DFT results

| crystal | space group | system | method | remark | result |
|---|---|---|---|---|---|
| (100) tetragonal In3CuLa surface | I4mm, #107 | thickness t = 6.8 Å | GAM | - | electron work function 3.67 eV |
| (100) orthorhombic IrNb surface | Pmma, #51 | thickness t = 20.5 Å | PBEsol | - | surface energy σ 2.49 J/m² |
| trigonal Al2W3Zr3C4 | P3m1, #156 | Ti_Zr (site 2 of 3), on 1 of 12 sublattice sites | r2SCAN+SOC | - | D(E) averaged from about 0.4 eV below to about 0.4 eV above EF 0.398 states/eV per atom |
| Y5S6 | C2/m | (010) surface, 11.5 Å film | HSE06 | - | D(E) averaged from about 0.2 eV below to about 0.2 eV above EF 0.325 states/eV per atom |
| CsCu3O2 | P-3m1 | Ni substituting for Cu, 1 in 18 | HSE06 | - | length of lattice vector a 5.293 Å; c 5.591 Å; average nearest-neighbor distance at the 2-coordinate dopant site 1.814 Å; per-atom volume change ΔV/V0 0.015 % |
| La6RhSb2 | P31m | Sn substituting for Sb, 1 in 6 | HSE06 | - | D(E) averaged from about 0.4 eV below to about 0.4 eV above EF 0.962 states/eV per atom |
| (100) tetragonal UAsS surface | I4/mmm, #139 | thickness t = 7.6 Å | PBEsol | - | mean nearest-neighbour (NN) spacing 2.667 Å; film thickness measured between the outermost atomic centers 6.527 Å; minimum interatomic distance 2.525 Å |
| (100) tetragonal GaZnAu2La surface | I-4m2, #119 | thickness t = 8.6 Å | r2SCAN | - | mean nearest-neighbour (NN) spacing 2.677 Å; film thickness measured between the outermost atomic centers 6.800 Å; minimum interatomic distance 2.532 Å |
| tetragonal Al2Ag2Ba | P4/nmm, #129 | - | PET-OMat-S (machine-learned potential) | - | enthalpy of formation -0.21 eV atom⁻¹ |
| Y2Co3Ge | P63/mmc | (10-10) surface, 9.0 Å film | HSE06 | - | D(E) averaged from about 0.2 eV below to about 0.2 eV above EF 0.305 states/eV per atom; DOS spin polarization near EF 25.48 %; highest spin magnetic moment among all atomic sites 1.963 μB |
| monoclinic Pt2Hf2Se5Te3 | Pm, #6 | Va_Te^0 (site 3 of 3), 24-atom supercell, referenced to the pure elements | r2SCAN+D3(BJ)+SOC | doubtful: it includes the strain energy of another functional's geometry | ΔEf 1.78 eV |
| cubic CrNb | Pm-3m, #221 | Va_Nb^0, 32-atom supercell | r2SCAN+rVV10 | - | D(E) averaged from about 0.4 eV below to about 0.4 eV above EF 1.087 states/eV per atom |
| HgZn3S4 | P3m1 | (11-20) surface, 9.6 Å film | HSE06 | - | conduction band minimum below the vacuum level 3.82 eV |
| Mo3WSe4Te4 | - | Mo_Se^0 (site 3 of 4) in a sheet, 72-atom supercell | LDA | doubtful | conduction band minimum below the vacuum level 4.73 eV |
| (001) monoclinic ZrCu2Te3 surface | C2/m, #12 | thickness t = 14.3 Å | PBEsol | - | surface energy σ 0.39 J/m² |
| rhombohedral MoNb2Ta2Se10 | R3m, #160 | Va_Ta^0 (site 2 of 2), 45-atom supercell, referenced to the pure elements | rVV10 | - | ΔEf 3.67 eV |
| (001) orthorhombic FeBiO3 surface | - | thickness t = 5.4 Å | HSE06 | not the ground state | conduction band minimum below the vacuum level 2.67 eV |
| cubic InCo2Ta | Fm-3m, #225 | - | PBEsol | - | calculated bandgap 0.00 eV |
| tetragonal ZnNbSc2 | P4/mmm, #123 | - | r2SCAN+SOC | - | D(E) averaged from about 0.2 eV below to about 0.2 eV above EF 0.824 states/eV per atom; average Fermi velocity 3.106 10⁵ m/s |
| (010) monoclinic RuLaSi2 surface | P2_1/m, #11 | thickness t = 6.1 Å | r2SCAN | - | D(E) averaged from about 0.2 eV below to about 0.2 eV above EF 0.502 states/eV per atom |
| monoclinic Y8P4Se3 | C2/m, #12 | Va_P^0 (site 3 of 3), 30-atom supercell, referenced to the pure elements | PBEsol | - | ΔEf 3.68 eV |
| tetragonal Rh3WMg2 | P4/mmm, #123 | Zn_Mg, on 1 of 8 sublattice sites | r2SCAN | - | length of lattice vector a 2.915 Å; c 10.28 Å; average nearest-neighbor distance at the 12-coordinate dopant site 2.732 Å; per-atom volume change ΔV/V0 -0.894 % |
| 6R-TaSe2 | - | Mn_Ta (site 2 of 2), on 1 of 8 sublattice sites | HSE06 | - | net spin magnetic moment per cell 3.528 μB; highest spin magnetic moment among all atomic sites 4.012 μB |
| tetragonal PdMgSrGe2 | I-4m2, #119 | - | HSE06 | - | D(E) averaged from about 0.2 eV below to about 0.2 eV above EF 0.261 states/eV per atom |
| trigonal Ir2HfSc2 | P-3m1, #164 | B_i^0, 45-atom supercell | HSE06 | - | D(E) averaged from about 0.4 eV below to about 0.4 eV above EF 0.492 states/eV per atom |
| SrGe2I6 | - | Va_I^0 (next to 1 Ge and 2 Sr) in a sheet, 27-atom supercell | PBEsol | doubtful | ionisation energy 4.65 eV |
| CaNi4Si2 | P42/mnm | - | PBEsol | - | elastic modulus C33 237.4 GPa; elastic modulus C44 95.29 GPa; Poisson's ratio (Voigt–Reuss–Hill average) 0.299; longitudinal sound velocity vl (polycrystalline) 6.431 km s⁻¹; aggregate shear-wave velocity VS 3.442 km s⁻¹; Debye temperature (elastic) 486.4 K |
| (100) monoclinic WTa10 surface | C2/m, #12 | thickness t = 5.8 Å | PBEsol | - | surface energy σ 3.10 J/m² |
| L12 InNi3 | - | Mn_In, on 1 of 8 sublattice sites | r2SCAN | doubtful | substitution energy -0.43 eV |
| Cu2ZnGeTe4 | I-42m | Ag substituting for Cu, 1 in 8 | LDA | doubtful: it includes the strain energy of another functional's geometry | substitution energy 0.28 eV |
| (100) tetragonal SnCd2GeAs4 surface | I-4, #82 | thickness t = 15.1 Å | rev-vdW-DF2 | doubtful: it includes the strain energy of another functional's geometry | surface energy σ 0.66 J/m² |
| Ta2WAu | Ama2 | - | PET-OMAD-S (machine-learned potential) | - | K0 219 GPa |